As measured, Zn2SiO4 (willemite, R-3) has a band gap of 5.4 eV.
Q: What does evGW0 from r²SCAN give for zinc silicate phase II?
A: The smallest direct gap from eigenvalue self-consistent GW0 is 6.18 eV.

As measured, LaAlO3 (R-3c) has a band gap of 5.6 eV (perovskite).
Task: estimate the evGW0 from r²SCAN result for rhombohedral lanthanum aluminate (R-3c).
Answer: smallest direct gap from eigenvalue self-consistent GW0 6.54 eV

Task: estimate the evGW0 from r²SCAN result for NaSi13C12H9 (P1).
Answer: smallest direct gap from eigenvalue self-consistent GW0 4.60 eV

Q: What does evGW0 from r²SCAN give for Mg3Nb4O12F2 (C2/c)?
A: The smallest direct gap from eigenvalue self-consistent GW0 is 5.96 eV.